[r²SCAN] monoclinic Rh2Si4Zr3 (C2/m, no. 12): average volume of zirconium atoms by Bader partitioning = 14.1 Å^3, average volume of rhodium atoms by Bader partitioning = 19.1 Å^3, average volume of silicon atoms by Bader partitioning = 16.7 Å^3
[r²SCAN+rVV10] C28H26N4O8 (P-1): average volume of carbon atoms by Bader partitioning = 8.9 Å^3, average volume of hydrogen atoms by Bader partitioning = 5.1 Å^3, average volume of oxygen atoms by Bader partitioning = 17.5 Å^3, average volume of nitrogen atoms by Bader partitioning = 14.5 Å^3
[r²SCAN] rhombohedral C3OSc8Se4 (R-3m, no. 166): average volume of scandium atoms by Bader partitioning = 10.2 Å^3, average volume of carbon atoms by Bader partitioning = 18.6 Å^3, average volume of oxygen atoms by Bader partitioning = 15.0 Å^3, average volume of selenium atoms by Bader partitioning = 26.0 Å^3
[r²SCAN] tetragonal AsPdPt5 (P4/mmm, no. 123): average volume of palladium atoms by Bader partitioning = 14.0 Å^3, average volume of platinum atoms by Bader partitioning = 17.0 Å^3, average volume of arsenic atoms by Bader partitioning = 12.4 Å^3
[r²SCAN] Ba4AlGe3 (Pmm2): average volume of barium atoms by Bader partitioning = 32.2 Å^3, average volume of aluminum atoms by Bader partitioning = 31.9 Å^3, average volume of germanium atoms by Bader partitioning = 37.6 Å^3
[r²SCAN] CrHfN2 (I41/amd): average volume of chromium atoms by Bader partitioning = 8.7 Å^3, average volume of hafnium atoms by Bader partitioning = 10.3 Å^3, average volume of nitrogen atoms by Bader partitioning = 11.6 Å^3
[r²SCAN+rVV10] triclinic C17H16O2 (P-1, no. 2): average volume of carbon atoms by Bader partitioning = 9.9 Å^3, average volume of hydrogen atoms by Bader partitioning = 6.6 Å^3, average volume of oxygen atoms by Bader partitioning = 16.3 Å^3
[r²SCAN] tetragonal AsBaCu2Sb (P4/nmm, no. 129): average volume of barium atoms by Bader partitioning = 25.0 Å^3, average volume of copper atoms by Bader partitioning = 15.6 Å^3, average volume of antimony atoms by Bader partitioning = 30.0 Å^3, average volume of arsenic atoms by Bader partitioning = 23.0 Å^3
[r²SCAN] orthorhombic Ag2MnZn4 (Cmmm, no. 65): average volume of manganese atoms by Bader partitioning = 13.2 Å^3, average volume of silver atoms by Bader partitioning = 18.3 Å^3, average volume of zinc atoms by Bader partitioning = 14.3 Å^3
[r²SCAN] orthorhombic MoRh2 (Pnma, no. 62): average volume of molybdenum atoms by Bader partitioning = 12.9 Å^3, average volume of rhodium atoms by Bader partitioning = 14.8 Å^3
[r²SCAN] Ba6O5F (C2/m): average volume of barium atoms by Bader partitioning = 25.6 Å^3, average volume of oxygen atoms by Bader partitioning = 17.1 Å^3, average volume of fluorine atoms by Bader partitioning = 15.3 Å^3
[r²SCAN] aktashite (As4Cu6Hg3S12): average volume of copper atoms by Bader partitioning = 13.7 Å^3, average volume of mercury atoms by Bader partitioning = 23.8 Å^3, average volume of arsenic atoms by Bader partitioning = 20.7 Å^3, average volume of sulfur atoms by Bader partitioning = 22.9 Å^3